Computed values

Crystal  Symmetry  System  Method  Remark  Result
orthorhombic NiFeGaO4  Imma, #74  temperature: 600 K  r2SCAN+U  -  upper cut-off frequency enclosing 50% of the integrated spectral thermal conductivity κ(ω) 74 cm⁻¹; upper cut-off frequency enclosing 90% of the integrated spectral thermal conductivity κ(ω) 209 cm⁻¹
rhombohedral nickel stannate (NiSnO3)  R3c, #161  temperature: 600 K  r2SCAN+U  -  phonon thermal conductivity along the a axis 8.3 W/mK; lattice contribution to the b-axis thermal conductivity 8.3 W/mK; lattice thermal conductivity along [001] 9.5 W/mK
InSbO4  P21/c  at 300 K  DFT-r2SCAN  -  phonon thermal conductivity along the a axis 20 W/mK; lattice contribution to the b-axis thermal conductivity 19 W/mK; lattice thermal conductivity along [001] 22 W/mK
rhombohedral MgNiF6  R-3, #148  -  r2SCAN+U  -  enthalpy of formation -2.41 eV atom⁻¹
hexagonal BaAgSb  P6_3/mmc, #194  -  r2SCAN and r2SCAN+rVV10  -  max. polar LO freq. 159 cm⁻¹
tetragonal CuBe2GaSe4  I-42m, #121  -  DFT-r2SCAN  -  hole effective mass in the Fröhlich model 0.69 m_e; Frohlich mass (electron) 0.46 m_e
tetragonal AgBiOS  P4/nmm, #129  p-type conduction  r2SCAN+SOC  The undoped crystal's own electrons and holes change the coefficient by 10 μV/K or more up to 10¹⁸ per cm³ at 600 K and up to 10¹⁹ at 900 K, and the second set's often at heavier doping and lower temperature too. Those values, of which some even have their sign reversed, hang on the gap, and on giving electrons and holes the same relaxation time. r2SCAN usually makes a gap too narrow. HSE06 gives these bands a gap of 1.12 eV  Seebeck coefficient α for a doping density of 1e+18/cm³ at 300 K 582 uV/K; Seebeck coefficient α for a doping density of 1e+19/cm³ at 300 K 385 uV/K; Seebeck coefficient α for a doping density of 1e+20/cm³ at 300 K 198 uV/K; Seebeck coefficient α for a doping density of 1e+21/cm³ at 300 K 70 uV/K
orthorhombic VB4O7  Cmcm, #63  temperature: 300 K  r2SCAN+U  -  upper cut-off frequency enclosing 50% of the integrated spectral thermal conductivity κ(ω) 114 cm⁻¹; upper cut-off frequency enclosing 90% of the integrated spectral thermal conductivity κ(ω) 295 cm⁻¹